First-principles data

compound; case; method; remark; result
step in which adsorbed CH2C(O)CHC(CH2)O and adsorbed O react to give adsorbed CH2C(O)CHC(CH)O and adsorbed OH on Mo(321); -; rev-vdW-DF2; not checked against measurements; reaction energy at infinite separation of the adsorbed species 0.05 eV
CHNH2(ads) → CHNH(ads) + H(ads) on the Ru(10-15) surface; -; rev-vdW-DF2; not checked against measurements; reaction energy at infinite separation of the adsorbed species -0.69 eV
amorphous HfO2; reaction Hf-O + CH3OH → Hf-OCH3 + H-O of one molecule with one Hf-O bond, at one 2.4 Å bond picked for a low transition state, with the attacked Hf bonded to 6 O, and the leaving O to 4 Hf at angles of 88°, 122° and 132° to the bond; r2SCAN+rVV10; "this method missed its lab check on reaction energies; a learned potential made the glass; other bonds change too; the search is unsure in glasses with a metal; the attacked bond doesn't fully break"; reaction energy relative to the gas-phase molecule and the pristine glass (negative = exothermic) 0.49 eV
amorphous TiO2 surface bearing 4.1 OH groups per nm²; reaction HfI4 → HfI3* + I*, 1.46 nm² surface unit cell; optB88-vdW//r2SCAN+rVV10; "not checked against measurements; one patch of a glass that a learned potential made; other bonds change too"; reaction energy from the separated reactants to the adsorbed products -1.57 eV
a-Si2N2O surface with 1.7 NH2 nm⁻², 3.4 OH nm⁻² and 3.4 NH nm⁻²; "reaction O-[C3H9Si]* + MoO2Cl2 → O-MoOCl2(O[C3H9Si])* at a full inhibitor layer of (dimethylamino)trimethylsilane (bound by SiMe3(NMe2) + H* → SiC3H9* + C2H7N; 2.5 per nm²), less one molecule per cell,, 1.18 nm² surface unit cell"; r2SCAN+rVV10; "not checked against measurements; its edge-sharing tetrahedra may be unusually reactive; one patch of a glass that a learned potential made; the slab has a lower form"; reaction energy from the separated reactants to the adsorbed products -0.37 eV
dried amorphous SiO2 with 1.4 × 10¹⁴ free OH/cm² and strained, exposed surface Si; reaction Si2H6 → SiH2(SiH3)* + H* (opening one of the surface's Si-O bonds), 1.45 nm² surface unit cell; HSE06-D3(BJ)//r2SCAN+rVV10; "not checked against measurements; one patch of a glass that a learned potential made; the slab has a lower form"; reaction energy from the separated reactants to the adsorbed products -1.85 eV
Si(100)-(2×1) with H-Si-Si-H surface dimers (one H per dimer atom); reaction Ru(C6H6)(chd) → Ru(C6H6)* + chd (Ru(C6H6)(chd) = (benzene)(1,3-cyclohexadiene)ruthenium), 1.18 nm² surface unit cell; HSE06-D3(BJ)//r2SCAN+rVV10; not checked against measurements; reaction energy between isolated reactants and isolated products 0.13 eV
bare W(110) surface; reaction Hf(NMe2)4 → Hf(NMe2)3* + NMe2* (Hf(NMe2)4 = tetrakis(dimethylamido)hafnium), 1.13 nm² surface unit cell; RPBE//r2SCAN+rVV10; not checked against measurements; reaction energy from the separated reactants to the adsorbed products -0.40 eV
CHCH2CH2C(ads) → CCH2CH2C(ads) + H(ads) on the Ir(111) surface; -; r2SCAN+rVV10//rev-vdW-DF2; not checked against measurements; reaction energy at infinite separation of the adsorbed species -0.70 eV
the reaction Al(Me-amd)(CH3)* → Al(Me-amd)* + CH3* on Al/Ni-terminated NiAl(110); Me-amd: N,N'-dimethylacetamidinate; optB88-vdW//rev-vdW-DF2; this method puts whole depositions too far uphill; reaction energy at infinite separation of the adsorbed species 0.74 eV
reaction CH* → C* + H* on N-terminated ε-TaN(10-11); -; r2SCAN+rVV10//rev-vdW-DF2; not checked against measurements; reaction energy at infinite separation of the adsorbed species 0.63 eV
surface step RhH(CO)2* + H* → Rh(CO)2* + H2* on the Al/Rh-terminated (110) face of RhAl; -; r2SCAN+rVV10//rev-vdW-DF2; this method puts whole depositions too far uphill; reaction energy at infinite separation of the adsorbed species -0.02 eV